Simulation summary

amorphous GaZnO_x (Ga/Zn = 5/1), Zn atom (bonded to 4 O; 2.85 Å from the defect) at an O vacancy (charge +2; the missing O was bonded to 3 Ga and 1 Zn; nearest metals Ga at 2.1 Å, Ga at 2.3 Å, Ga at 2.8 Å, Zn at 2.9 Å and Ga at 3.1 Å) by r²SCAN (remark: not checked against measurements; a learned potential made the glass; includes a lasting rearrangement of the glass; without the cell's charged background, about 0.2 eV higher per unit of positive charge; with the core hole its sign may differ) → initial-state Zn 1s binding-energy shift (relative to its element's mean in the defect-free film) 0.24 eV, initial-state Zn 1s binding-energy shift (relative to the same atom without the defect) 0.07 eV
elemental tantalum (No. 229), surface step with line direction [1-10] on the (110) plane, vicinal (9 9 -2), 14.8 Å terraces, step height 1 ML, no reconstruction, Ta site with CN = 13 for r_cut = 3.41 Å by PBEsol → outward displacement from the bulk site (normal to the vicinal surface) 0.13 Å, mean change in its bond lengths from the bulk -0.2 %, centre of its occupied d states (relative to the Fermi level) -1.77 eV